We ran r²SCAN ΔSCF on r²SCAN+rVV10 geometries on a surface O atom (bonded to 2 Ga, and to Si of the adsorbate; 0.1 Å above the adsorbate-free surface's top heavy atom) beside reacted trisilylamine (split into H8NSi3 (on Ga and O) and H (on Ga)) on pristine (010) facet of β-phase Ga2O3 (coverage 0.73 per nm²) (remark: its lab check passed, but had no case like this; the surface is metastable, as it has a lower form; other products may be lower) and found that its core-level O 1s binding energy (from the vacuum level of the adsorbate-free surface, calibrated to one measured line) is 537.63 eV, its core-level O 1s binding-energy shift (relative to the substrate's own line) is 1.29 eV, its initial-state part of the O 1s shift (relative to the substrate's own line) is 1.01 eV and its final-state (screening) part of the O 1s shift (relative to the substrate's own line) is 0.28 eV. We ran HSE06 ΔSCF on r²SCAN+rVV10 geometries on a surface O atom (bonded to Si, and to Ti of the adsorbate; 0.3 Å below the adsorbate-free surface's top heavy atom) beside the adsorbed product of the step O-SiMe3* + Ti(OiPr)4 → O-Ti(OiPr)3* + SiMe3(OiPr) (earlier: SiMe3(NMe2) binds at O-H and loses NMe2 as HNMe2) on SiO2(101) (α-cristobalite, single SiOH: 4.9 nm⁻²) (coverage 0.61 per nm²) (remark: its lab check passed, but had no case like this; the product may have lower forms) and found that its core-level O 1s binding energy (from the vacuum level of the adsorbate-free surface, calibrated to one measured line) is 536.92 eV and its core-level O 1s binding-energy shift (relative to the substrate's own line) is -1.03 eV. We ran HSE06 ΔSCF on r²SCAN+rVV10 geometries on a surface O atom (bonded to 2 Hf, and to Hf of the adsorbate; 0.1 Å below the adsorbate-free surface's top heavy atom) beside intact adsorbed HfCp(NMe2)3 on fluorinated (001) surface of monoclinic HfO2 with a bridging F coverage of 7.6 nm⁻² (coverage 0.95 per nm²) (remark: its lab check passed, but had no case like this; one of several forms of this termination; the surface is metastable, as it has a lower form) and found that its core-level O 1s binding energy (from the vacuum level of the adsorbate-free surface, calibrated to one measured line) is 536.07 eV and its core-level O 1s binding-energy shift (relative to the substrate's own line) is -0.41 eV. When a surface O atom (bonded to H, Si and Ge; 1.4 Å below the adsorbate-free surface's top heavy atom) beside intact adsorbed RuO4 on Si0.5Ge0.5(100), with OH on each dimer's Si and H on its Ge, on alternate sides of the row (coverage 0.82 per nm²) is calculated with r²SCAN ΔSCF on r²SCAN+rVV10 geometries (remark: its lab check passed, but had no case like this; one random arrangement of the alloy; at best metastable, as a reacted form is lower; a bond of the surface opens), the core-level O 1s binding energy (from the vacuum level of the adsorbate-free surface, calibrated to one measured line) is 537.29 eV. We ran r²SCAN ΔSCF on an added O atom (bonded to 4 Ta at 2.04 to 2.10 Å; 3.3 Å into the electrode from the electrode's outer plane) at interstitial O (3.3 Å into the electrode from the electrode's outer plane) in a stack of amorphous SiO2 between TaN(001) electrodes with 4.0 more O per nm² (remark: atoms' shifts narrowly missed their lab check; one small model of the interface; includes a wider rearrangement of the stack) and found that its core-level O 1s binding energy (from the Fermi level, calibrated to one measured line) is 531.19 eV. We ran HSE06 ΔSCF on r²SCAN+rVV10 geometries on a surface O atom (bonded to H and Zr, and to Hf of the adsorbate; donating an H bond to O; 0.9 Å above the adsorbate-free surface's top heavy atom) beside reacted HfCp2Cl2 (split into C10H10ClHf (on O) and Cl (on Zr)) on hydroxylated m-ZrO2(-111) at a bridging OH coverage of 4.5 nm⁻² (coverage 0.75 per nm²) (remark: its lab check passed, but had no case like this; other products may be lower) and found that its core-level O 1s binding energy (from the vacuum level of the adsorbate-free surface, calibrated to one measured line) is 536.32 eV and its core-level O 1s binding-energy shift (relative to the substrate's own line) is 1.68 eV. We ran HSE06 ΔSCF on r²SCAN+rVV10 geometries on a surface O atom (bonded to H and Ti, and to Ti of the adsorbate; donating an H bond to O; 0.2 Å below the adsorbate-free surface's top heavy atom) beside the adsorbed product of the step O-H* + TiF4 → O-TiF3* + HF on hydroxylated anatase TiO2(001) surface (4.7 terminal OH/nm²) (coverage 0.78 per nm²) (remark: its lab check passed, but had no case like this; the real surface's full reconstruction is left out; the product may have lower forms) and found that its core-level O 1s binding energy (from the vacuum level of the adsorbate-free surface, calibrated to one measured line) is 536.97 eV and its core-level O 1s binding-energy shift (relative to the substrate's own line) is 1.21 eV. When an O atom (bonded to 2 W at 2.08 to 2.23 Å, 1 Hf at 2.17 Å and 1 La at 2.79 Å; bonded to the added La; 1.7 Å into the monoclinic HfO2(010) from the electrode's outer plane) at La on Hf's site (2.7 Å into the monoclinic HfO2(010) from the electrode's outer plane) in a stack of monoclinic-phase HfO2(010) capacitor with W(110) electrodes and 5.6 excess O atoms per nm² is calculated with r²SCAN ΔSCF (remark: atoms' shifts narrowly missed their lab check; one small model of the interface; includes a wider rearrangement of the stack; atoms move off their sites; the oxide's binding energies are probably too high), the core-level O 1s binding energy (from the Fermi level, calibrated to one measured line) is 530.32 eV. We ran HSE06 ΔSCF on r²SCAN+rVV10 geometries on a surface O atom (bonded to Zn, and to Hf of the adsorbate; 0.6 Å above the adsorbate-free surface's top heavy atom) beside the adsorbed product of the step O-H* + Hf(NMe2)4 → O-Hf(NMe2)3* + HNMe2 on hydroxylated w-ZnO(0001) with a bridging OH coverage of 5.6 nm⁻² (coverage 0.92 per nm²) (remark: its lab check passed, but had no case like this; the slab has an unscreened polarization field; the slab's own field lowers the top's lines by roughly 0.2 eV against the substrate's; the product may have lower forms) and found that its core-level O 1s binding energy (from the vacuum level of the adsorbate-free surface, calibrated to one measured line) is 532.22 eV and its core-level O 1s binding-energy shift (relative to the substrate's own line) is -0.90 eV. When an O atom (in C3H7O; bonded to C, and to Ga of the surface) of reacted iPrOH (split into C3H7O (on Ga) and H (on N)) on clean GaN(10-10) (coverage 1.01 per nm²) is calculated with r²SCAN ΔSCF on r²SCAN+rVV10 geometries (remark: its lab check passed, but had no case like this; other products may be lower), the core-level O 1s binding energy (from the vacuum level of the adsorbate-free surface, calibrated to one measured line) is 535.26 eV. We ran r²SCAN ΔSCF on r²SCAN+rVV10 geometries on a surface O atom (bonded to 2 La, and to Hf of the adsorbate; 0.2 Å below the adsorbate-free surface's top heavy atom) beside the adsorbed product of the step O-Hf(NMe2)3* + H2O → O-Hf(NMe2)2(OH)* + HNMe2 (earlier: Hf(NMe2)4 binds at O-H and loses NMe2 as HNMe2) on hydroxylated hexagonal La2O3(0001), with 10.0 OH per nm² (coverage 0.83 per nm²) (remark: its lab check passed, but had no case like this; one of several forms of this termination; the surface is metastable, as it has a lower form; the product may have lower forms; a little less sure, as it converged slowly) and found that its core-level O 1s binding energy (from the vacuum level of the adsorbate-free surface, calibrated to one measured line) is 532.41 eV. When an O atom (in ORu; bonded to Ru, and to 2 Ta of the surface) of reacted RuO4 (split into ORu (on Ta) and 3 × O (on Ta)) on clean (110) surface of tantalum (coverage 0.81 per nm²) is calculated with r²SCAN ΔSCF on r²SCAN+rVV10 geometries (remark: its lab check passed, but had no case like this; other products may be lower), the core-level O 1s binding energy (from the Fermi level, calibrated to one measured line) is 530.50 eV.